Calculated properties

r2SCAN on r2SCAN+rVV10 geometries run on amorphous phase of Ta3N5, reaction Ta-N + HBr → Ta-Br + H-N of one molecule with one Ta-N bond, attack on the Ta of an TaN6 unit at one 1.9 Å bond chosen for a low saddle point, leaving N shared by 2 Ta with a bridging angle of 145° (remark: the same calculation in r2SCAN+rVV10 missed its lab check on reaction energies; a learned potential made the glass; other bonds change too; the search is unsure in glasses with a metal; the molecule splits at another bond first; the attacked bond doesn't fully break) finished: reaction energy relative to the gas-phase molecule and the pristine glass (negative = exothermic) = 0.42 eV
DFT (r2SCAN) run on zincblende SiGe in F-43m, B substituting for Si adjacent to the O interstitial, an ordered alloy, charge -1, C1 but nearly Cs symmetry, local vibrational mode: the 5th highest of 6, mainly a stretch of Ge-O (remark: the structure may be metastable in r2SCAN) finished: change in harmonic vibrational frequency upon ¹⁸O labeling of the ¹⁶O atom of the defect = -7.3 cm⁻¹, Δω_harm (²⁸Si→³⁰Si, one Si at 1.60 Å from defect O) = -8.0 cm⁻¹
G0W0@ωB97X-D3(BJ)//ωB97X-D3(BJ) run on gaseous SiF2(OH)2, name: difluorodihydroxysilane finished: negative of the energy of occupied level 7 relative to vacuum, counted from the highest, degenerate levels grouped = 18.6 eV, negative of the energy of occupied level 8 relative to vacuum, counted from the highest, degenerate levels grouped = 19.2 eV
DFT (r2SCAN) run on Pt (platinum) in Fm-3m, Be_Pt at the unstable stacking fault along the 1/6[11-2] slip path on (111) (remark: not checked against measurements) finished: segregation energy at the site closest to the fault plane (negative = bound) = 0.092 eV, ΔE_seg (most favorable site near the fault, negative = segregation favored) = -0.037 eV, change in fault energy per 1% of sites, estimated for a dilute random solid solution = -2.7 mJ/m²
rev-vdW-DF2 run on bilayer of WSiGeN4 (N-Si-N-W-N-Ge-N from the bottom) on WSiGeN4 (N-Ge-N-W-N-Si-N from the bottom) midway between AbBcBbA BcCaCcB and AbBcBbA CaAbAaC stacking, stacking listed bottom to top, anions in uppercase (remark: not checked against measurements) finished: energy relative to AbBcBbA BcCaCcB stacking = 13.34 meV per unit cell, van der Waals gap (distance between facing atomic planes) = 3.084 Å
LAK on r2SCAN geometries run on Se-substituted 4H-SiC (P63mc, 2.78% of C atoms replaced, dopant density 1.3×10²¹ cm⁻³), q = 0 dopants repeated periodically, hexagonal site bonded to 4 Si, r2SCAN lattice constants of the undoped host, Cₛ site symmetry, spin-orbit omitted (remark: not checked against measurements; another form is close in energy, and other methods may prefer it) finished: calculated mean in-gap impurity-band position ⟨EIB⟩ − E_VBM = 2.10 eV, calculated energy of the in-gap impurity band bottom with respect to the valence band edge = 1.83 eV, calculated top of the impurity band in the band gap, measured from the valence band maximum = 2.33 eV, in-gap impurity band filling = 100 %, Se contribution to the impurity band in the band gap = 3 %, combined contribution of the sites adjacent to the Se dopant to the in-gap defect band = 24 %
transition-state theory on PBEsol run on isolated Ni adatom at the B-type step (triangular microfacet) on Hf(0001) (remark: the same calculation in r2SCAN+rVV10 missed its lab check on barriers; the prefactor is assumed, and may be tenfold off) finished: exchange rate per path for step descent at 25 °C = 1100 s⁻¹, exchange rate per path for step descent at 100 °C = 83000 s⁻¹, exchange rate per path for step descent at 250 °C = 1.2e+07 s⁻¹, exchange rate per path for step descent at 400 °C = 1.9e+08 s⁻¹
r2SCAN+rVV10 run on amorphous phase of GeSe, one H2O molecule, deepest energy well in a single cell, centered 2.83 Å from the closest atom of the undisturbed matrix, with a closest contact of 2.36 Å between H and Se (remark: not checked against measurements; a learned potential made the glass) finished: ΔE_sol (free gas → dissolved state, negative if exothermic) = -0.54 eV, change in zero-point energy on dissolution = 0.07 eV
DFT (r2SCAN) run on In2O3 (amorphous), O atom (bonded to 3 In; 2.69 Å from the defect) at an O vacancy with one H 2.6 Å away (charge -1; as H on metal; the missing O was bonded to 4 In; the metals nearest to the vacant site are In at 1.8 Å, In at 2.1 Å, In at 2.3 Å, In at 3.0 Å and In at 3.9 Å) (remark: not checked against measurements; a learned potential made the glass; it may ionize in a larger cell; metals trap two of the electrons, and in HSE06 such forms are almost never as stable as charge +1; without the cell's charged background, about 0.2 eV higher per unit of positive charge; with the core hole its sign may differ) finished: initial-state oxygen 1s core-electron binding energy minus its mean value in the film without defects = -0.20 eV, defect-induced initial-state shift in the O 1s binding energy of the same atom = 0.11 eV
harmonic transition-state theory on RPBE//rev-vdW-DF2 run on reaction Ir(CH2CHCHCH2)(Cp)* + O* → Ir(CH2CHCCH2)(Cp)* + OH* on Ir(211) (remark: the barrier may be far too high, as the path may not begin at the reactant's lowest pose) finished: log10 of the forward rate constant in site⁻¹ s⁻¹ at 400 °C and unit coverages = -0.1
HSE06 ΔSCF on r2SCAN+rVV10 geometries run on hydroxylated α-Al2O3(0001), with 15.3 bridging OH per nm², O atom (in C4FeO4; bonded to C; 2.7 Å above the adsorbate-free surface's top heavy atom; one of 2 alike) of the adsorbed product of the step Fe(CO)5 → Fe(CO)4* + CO, coverage 0.73 per nm² (remark: not checked against measurements; the product may have lower forms; less sure, as electrons probably drifted into a level that the hole pulls down) finished: core-level O 1s binding-energy shift relative to O bonded to C in gaseous Fe(CO)5, a mean over 5 such atoms = -2.03 eV
hybrid DFT (HSE06) run on monoclinic HfO2 in P21/c, W on Hf's site next to Zr on Hf's site, charge 0, spin 1, about C1 symmetry, nucleus: Hf with 7 O at 2.04 to 2.25 Å, 3.41 Å from the atom with the most spin finished: net unpaired spin inside the atomic Voronoi polyhedron = 0.005 electrons, d-projected spin magnetization within the atom's PAW sphere = 0.004 electrons
hybrid DFT (HSE06) run on HfZrO4 (hafnium zirconate) in Pc, F substituting for O adjacent to Y substituting for Hf, polar orthorhombic phase, Hf and Zr in alternate (001) planes, charge -1, spin 1/2, on the O site with 1 Hf and 2 Zr at a mean 2.11 Å, about C1 symmetry, nucleus: Zr with 6 O at 2.11 to 2.39 Å and 1 F at 2.18 Å, with the most spin (remark: hardly checked against measurements for such a metal; this charge is never the stable one; much of the isotropic part may be the PAW potential's error; the isotropic part is numerically unsure by about 3 MHz; the orbital term is left out, and may be large; the isotropic part lacks core polarization) finished: ⁹¹Zr Fermi contact term A_iso = 74.3 MHz
RPBE on r2SCAN geometries run on NbAl3 (niobium trialuminide) in I4/mmm, Os substituting for Al, lowest-energy inequivalent site, rich limits bounded by the elemental phases or spontaneous vacancy formation, competing compounds not considered (remark: not checked against measurements) finished: solution energy of Os under Nb-rich conditions, relative to bulk Os = 0.91 eV, solution energy of Os under Al-rich conditions, relative to bulk Os = 1.47 eV
HSE06+D3(BJ)//r2SCAN+rVV10 run on Sn_6 adsorbed on a 2D h-BN monolayer, lowest-energy structure found, unreacted with the surface (remark: the same calculation in r2SCAN+rVV10 missed its lab check) finished: energy gain per atom on clustering of isolated adatoms (positive if clustering is favourable) = 2.19 eV, Eb/n relative to isolated gas-phase atoms (positive = bound) = 2.78 eV, fragmentation energy into adsorbed clusters of 4 and 2 atoms = 3.57 eV
transition-state theory with Eckart tunneling on PW6B95-D3(BJ)//ωB97X-D3(BJ) run on protonolysis reaction Ga(CH3)F2(g) + HF(g) → GaF3(g) + CH4(g) (remark: the same calculation in ωB97M-V missed its lab check on rates) finished: base-10 logarithm of the limiting high-pressure rate constant k∞ in cm³ molecule⁻¹ s⁻¹ at 100 °C = -20.5, base-10 logarithm of the limiting high-pressure rate constant k∞ in cm³ molecule⁻¹ s⁻¹ at 200 °C = -19.0, base-10 logarithm of the limiting high-pressure rate constant k∞ in cm³ molecule⁻¹ s⁻¹ at 300 °C = -18.0, base-10 logarithm of the limiting high-pressure rate constant k∞ in cm³ molecule⁻¹ s⁻¹ at 400 °C = -17.2
r2SCAN+rVV10 run on hydroxylated wurtzite ZnO(0001) (5.6 bridging OH/nm²), Si atom (in H8NSi3; bonded to 2 H and N, and to O of the surface; Si-N 1.76 Å, Si-surface O 1.69 Å) of reacted trisilylamine (split into H8NSi3 (on O and Zn) and H (on Zn)), coverage 0.92 × 10¹⁴ cm⁻² (remark: the slab has an unscreened polarization field; other products may be lower) finished: bond length d(Si-H) = 1.48 Å, z coordinate relative to the highest non-hydrogen atom of the slab without adsorbate = 1.4 Å
r2SCAN+rVV10//rev-vdW-DF2 run on SiH2Cl2* dissociation into SiHCl2* and H* on Si-terminated TaSi2(10-12) with 7.9 preadsorbed Br atoms per nm², A = 1.53 nm² (remark: the same calculation in rev-vdW-DF2 missed its lab check on clean surfaces' barriers; the surface itself rearranges; an adsorbed state may be short-lived; it may split as it lands; the layer has a lower arrangement that the search missed; the layer rearranges into a higher form than its reference, and a lower one may exist; may include a further rebuilding of the surface; the barrier may be far too high, as the top wasn't joined to the reactant; no saddle, as the path falls straight to the products) finished: top of the proposed energy profile, referenced to the adsorbed reactant = 1.60 eV
BEEF-vdW on rescaled rev-vdW-DF2 geometries run on single Rh dopant replacing a host atom 5.2 Å under the Mo(111) surface (remark: the same calculation in rev-vdW-DF2 missed its lab check on pure metals) finished: Rh_Mo defect formation energy with chemical potentials from solid Rh and solid Mo = 0.63 eV
rev-vdW-DF2 run on α-cristobalite SiO2(101) with 4.9 single silanols per nm², band of the O-H stretch of OH bonded to Zr (the highest in wavenumber of 3 such; one mode per cell) at the reacting site before the step Zr-O-H* + HfCl4 → Zr-O-HfCl3* + HCl (earlier: ZrCl4 binds at O-H and loses Cl as HCl, then H2O replaces the grafted group's Cl with OH, releasing HCl (three times)), 1.6 nm² cell (remark: such values missed their lab check in r2SCAN+rVV10) finished: harmonic normal-mode frequency = 3796 cm⁻¹
rev-vdW-DF2 run on the reaction Ta((CH3)3CN)* → Ta* + (CH3)3CN* on Al-terminated Al3Ta(110) precovered with 17.2 Al per nm², 1.4 nm² cell (remark: this method missed its lab check on clean surfaces' barriers; the barrier may be far too high, as the path may not begin at the reactant's lowest pose; the surface itself rearranges; a lower path, on which other bonds change too, may exist; the clean surface was searched harder than the layer; only an estimate, as no saddle converged) finished: ΔΔE_TS (covered − clean, each vs. gas phase) = 0.98 eV
TASK run on C_Si + H near the HfO2/Si(001) interface, 3.2 Å beneath the top (001) surface of Si in contact with HfO2, interface 1 (remark: one site in one model; shallow levels aren't counted; the passivant doesn't stay bonded at the defect; its depth differs with its charge) finished: equilibrium charge state at EF = E_VBM of Si = 1 e, stable charge state at the Si CBM = -1 e
hybrid DFT (HSE06) run on baddeleyite (zirconium(IV) oxide), Cl substituting for O adjacent to Mg substituting for Zr, charge -2, spin 1/2, on the O site with 3 Zr at a mean 2.09 Å, about C1 symmetry, nucleus: Mg with 5 O at 1.97 to 2.25 Å and 1 Cl at 2.35 Å, part of the defect, 4.63 Å from the atom with the most spin (remark: the isotropic part lacks core polarization) finished: ²⁵Mg isotropic hyperfine coupling constant = 0.04 MHz, anisotropic ²⁵Mg hyperfine coupling constant b (A∥ = a + 2b) = -0.03 MHz
r2SCAN+rVV10 run on initially bare Si(111), with adatoms and rest atoms (2×2), after adsorbing 1.3 F per nm², 1.53 nm² cell finished: mean Bader charge per added fluorine atom bonded to 1 Si = -0.88 e, average F–Si distance for added F with 1 bonded Si neighbours = 1.607 Å